Computed values

Q: What does r²SCAN give for La5Co2Ag2 in Cmce, orthorhombic?
A: The free-carrier plasma frequency is 2.18 eV, the RMS Fermi velocity is 2.48 ×10⁵ m/s, the interconnect figure of merit ρλ is 27.6 ×10⁻¹⁶ Ω m², the minimum unscreened plasma frequency is 2.13 eV, the largest intraband plasma frequency is 2.27 eV and the figure of merit ρλ along the optimal transport axis is 25.7 ×10⁻¹⁶ Ω m².

Q: What does r²SCAN give for BaAu2ZnIn in I-4m2?
A: The free-carrier plasma frequency is 5.09 eV, the RMS Fermi velocity is 7.01 ×10⁵ m/s, the interconnect figure of merit ρλ is 14.6 ×10⁻¹⁶ Ω m², the minimum unscreened plasma frequency is 3.91 eV, the largest intraband plasma frequency is 5.59 eV and the figure of merit ρλ along the optimal transport axis is 12.1 ×10⁻¹⁶ Ω m².

Q: What does r²SCAN give for TiFeIr6 in P4/mmm?
A: The free-carrier plasma frequency is 4.36 eV, the RMS Fermi velocity is 3.74 ×10⁵ m/s, the interconnect figure of merit ρλ is 11.1 ×10⁻¹⁶ Ω m², the minimum unscreened plasma frequency is 4.05 eV, the largest intraband plasma frequency is 4.91 eV and the figure of merit ρλ along the optimal transport axis is 8.85 ×10⁻¹⁶ Ω m².

Task: estimate the r²SCAN result for RhCuSi in P4/nmm.
Answer: free-carrier plasma frequency 4.05 eV, RMS Fermi velocity 7.92 ×10⁵ m/s, interconnect figure of merit ρλ 25.0 ×10⁻¹⁶ Ω m², minimum unscreened plasma frequency 3.43 eV, largest intraband plasma frequency 4.33 eV and figure of merit ρλ along the optimal transport axis 22.5 ×10⁻¹⁶ Ω m²

Q: What does r²SCAN give for MnPd5Cu6 in Immm, orthorhombic?
A: The free-carrier plasma frequency is 5.10 eV, the RMS Fermi velocity is 6.84 ×10⁵ m/s, the interconnect figure of merit ρλ is 13.6 ×10⁻¹⁶ Ω m², the minimum unscreened plasma frequency is 4.96 eV, the largest intraband plasma frequency is 5.20 eV and the figure of merit ρλ along the optimal transport axis is 13.0 ×10⁻¹⁶ Ω m².

Q: What does r²SCAN give for Fe3Pd3Pt2 in Pmmm?
A: The free-carrier plasma frequency is 5.57 eV, the RMS Fermi velocity is 5.73 ×10⁵ m/s, the interconnect figure of merit ρλ is 11.9 ×10⁻¹⁶ Ω m², the minimum unscreened plasma frequency is 5.35 eV, the largest intraband plasma frequency is 5.68 eV and the figure of merit ρλ along the optimal transport axis is 10.6 ×10⁻¹⁶ Ω m².

Q: What does r²SCAN give for Sc2IrSi in Amm2, orthorhombic?
A: The free-carrier plasma frequency is 3.79 eV, the RMS Fermi velocity is 4.22 ×10⁵ m/s, the interconnect figure of merit ρλ is 15.4 ×10⁻¹⁶ Ω m², the minimum unscreened plasma frequency is 2.39 eV, the largest intraband plasma frequency is 4.47 eV and the figure of merit ρλ along the optimal transport axis is 11.5 ×10⁻¹⁶ Ω m².

Q: What does r2SCAN+U give for MnSb3(PO4)4 in Pm?
A: The free-carrier plasma frequency is 1.13 eV, the RMS Fermi velocity is 2.01 ×10⁵ m/s, the interconnect figure of merit ρλ is 85.9 ×10⁻¹⁶ Ω m², the minimum unscreened plasma frequency is 0.16 eV, the largest intraband plasma frequency is 1.89 eV and the figure of merit ρλ along the optimal transport axis is 31.7 ×10⁻¹⁶ Ω m².

Task: estimate the r²SCAN result for TaW2 in C2/m, monoclinic.
Answer: free-carrier plasma frequency 6.33 eV, RMS Fermi velocity 8.01 ×10⁵ m/s, interconnect figure of merit ρλ 10.7 ×10⁻¹⁶ Ω m², minimum unscreened plasma frequency 5.71 eV, largest intraband plasma frequency 6.76 eV and figure of merit ρλ along the optimal transport axis 9.23 ×10⁻¹⁶ Ω m²

Task: estimate the r2SCAN+rVV10 result for Sc5SnBi4 in I4/m, tetragonal.
Answer: free-carrier plasma frequency 3.07 eV, RMS Fermi velocity 6.31 ×10⁵ m/s, interconnect figure of merit ρλ 34.4 ×10⁻¹⁶ Ω m², minimum unscreened plasma frequency 3.05 eV, largest intraband plasma frequency 3.11 eV and figure of merit ρλ along the optimal transport axis 33.7 ×10⁻¹⁶ Ω m²

Task: estimate the r2SCAN+rVV10 result for BaSrIrGe in R3m, rhombohedral.
Answer: free-carrier plasma frequency 3.44 eV, RMS Fermi velocity 4.35 ×10⁵ m/s, interconnect figure of merit ρλ 19.1 ×10⁻¹⁶ Ω m², minimum unscreened plasma frequency 1.27 eV, largest intraband plasma frequency 4.12 eV and figure of merit ρλ along the optimal transport axis 13.6 ×10⁻¹⁶ Ω m²

Q: What does r²SCAN give for Tb2AlGe3 in Pnma, orthorhombic?
A: The free-carrier plasma frequency is 2.84 eV, the RMS Fermi velocity is 4.48 ×10⁵ m/s, the interconnect figure of merit ρλ is 28.7 ×10⁻¹⁶ Ω m², the minimum unscreened plasma frequency is 2.01 eV, the largest intraband plasma frequency is 3.90 eV and the figure of merit ρλ along the optimal transport axis is 16.1 ×10⁻¹⁶ Ω m².

Task: estimate the r²SCAN result for YIr2Si4 in Pnma, orthorhombic.
Answer: free-carrier plasma frequency 3.29 eV, RMS Fermi velocity 6.07 ×10⁵ m/s, interconnect figure of merit ρλ 28.6 ×10⁻¹⁶ Ω m², minimum unscreened plasma frequency 1.78 eV, largest intraband plasma frequency 4.89 eV and figure of merit ρλ along the optimal transport axis 13.3 ×10⁻¹⁶ Ω m²

Task: estimate the r²SCAN result for ordered Ta0.75Nb0.25C in Cmmm, orthorhombic.
Answer: free-carrier plasma frequency 7.29 eV, RMS Fermi velocity 8.60 ×10⁵ m/s, interconnect figure of merit ρλ 8.15 ×10⁻¹⁶ Ω m², minimum unscreened plasma frequency 7.02 eV, largest intraband plasma frequency 7.48 eV and figure of merit ρλ along the optimal transport axis 7.79 ×10⁻¹⁶ Ω m²

Task: estimate the r²SCAN result for Sc2CuAl in P4/mmm, tetragonal.
Answer: free-carrier plasma frequency 4.05 eV, RMS Fermi velocity 4.21 ×10⁵ m/s, interconnect figure of merit ρλ 13.7 ×10⁻¹⁶ Ω m², minimum unscreened plasma frequency 4.03 eV, largest intraband plasma frequency 4.09 eV and figure of merit ρλ along the optimal transport axis 12.8 ×10⁻¹⁶ Ω m²

Task: estimate the r²SCAN result for Zn2Ga2Al3 in P-1, triclinic.
Answer: free-carrier plasma frequency 9.04 eV, RMS Fermi velocity 12.5 ×10⁵ m/s, interconnect figure of merit ρλ 7.95 ×10⁻¹⁶ Ω m², minimum unscreened plasma frequency 8.21 eV, largest intraband plasma frequency 10.23 eV and figure of merit ρλ along the optimal transport axis 6.47 ×10⁻¹⁶ Ω m²

Task: estimate the r²SCAN result for CaNi2P2 in I4/mmm.
Answer: free-carrier plasma frequency 4.74 eV, RMS Fermi velocity 5.49 ×10⁵ m/s, interconnect figure of merit ρλ 12.2 ×10⁻¹⁶ Ω m², minimum unscreened plasma frequency 4.39 eV, largest intraband plasma frequency 5.36 eV and figure of merit ρλ along the optimal transport axis 10.1 ×10⁻¹⁶ Ω m²

Q: What does r²SCAN give for YbZr4S8 in R-3m?
A: The free-carrier plasma frequency is 2.95 eV, the RMS Fermi velocity is 4.34 ×10⁵ m/s, the interconnect figure of merit ρλ is 26.1 ×10⁻¹⁶ Ω m², the minimum unscreened plasma frequency is 2.14 eV, the largest intraband plasma frequency is 3.28 eV and the figure of merit ρλ along the optimal transport axis is 21.6 ×10⁻¹⁶ Ω m².

Q: What does r²SCAN give for RhAuZn2 in I4/mmm, tetragonal?
A: The free-carrier plasma frequency is 6.73 eV, the RMS Fermi velocity is 10.5 ×10⁵ m/s, the interconnect figure of merit ρλ is 11.5 ×10⁻¹⁶ Ω m², the minimum unscreened plasma frequency is 5.77 eV, the largest intraband plasma frequency is 8.32 eV and the figure of merit ρλ along the optimal transport axis is 7.49 ×10⁻¹⁶ Ω m².

Task: estimate the r²SCAN result for SmFeSb3 in Pbcm.
Answer: free-carrier plasma frequency 2.31 eV, RMS Fermi velocity 3.70 ×10⁵ m/s, interconnect figure of merit ρλ 42.0 ×10⁻¹⁶ Ω m², minimum unscreened plasma frequency 0.59 eV, largest intraband plasma frequency 3.00 eV and figure of merit ρλ along the optimal transport axis 23.5 ×10⁻¹⁶ Ω m²

Task: estimate the r²SCAN result for Ti2GaAl6 in C2/m, monoclinic.
Answer: free-carrier plasma frequency 3.70 eV, RMS Fermi velocity 4.92 ×10⁵ m/s, interconnect figure of merit ρλ 18.8 ×10⁻¹⁶ Ω m², minimum unscreened plasma frequency 2.64 eV, largest intraband plasma frequency 4.60 eV and figure of merit ρλ along the optimal transport axis 12.5 ×10⁻¹⁶ Ω m²

Q: What does r²SCAN give for GdYbRh2B2N2 in P4mm, tetragonal?
A: The free-carrier plasma frequency is 2.55 eV, the RMS Fermi velocity is 2.00 ×10⁵ m/s, the interconnect figure of merit ρλ is 19.5 ×10⁻¹⁶ Ω m², the minimum unscreened plasma frequency is 1.88 eV, the largest intraband plasma frequency is 2.83 eV and the figure of merit ρλ along the optimal transport axis is 16.0 ×10⁻¹⁶ Ω m².

Q: What does r²SCAN give for Ba3In8Sn3 in Immm, orthorhombic?
A: The free-carrier plasma frequency is 3.45 eV, the RMS Fermi velocity is 6.24 ×10⁵ m/s, the interconnect figure of merit ρλ is 27.6 ×10⁻¹⁶ Ω m², the minimum unscreened plasma frequency is 3.07 eV, the largest intraband plasma frequency is 3.78 eV and the figure of merit ρλ along the optimal transport axis is 22.8 ×10⁻¹⁶ Ω m².

Task: estimate the r²SCAN result for PdPt4Zn5 in P4/mmm.
Answer: free-carrier plasma frequency 7.24 eV, RMS Fermi velocity 11.8 ×10⁵ m/s, interconnect figure of merit ρλ 11.8 ×10⁻¹⁶ Ω m², minimum unscreened plasma frequency 6.78 eV, largest intraband plasma frequency 8.09 eV and figure of merit ρλ along the optimal transport axis 10.0 ×10⁻¹⁶ Ω m²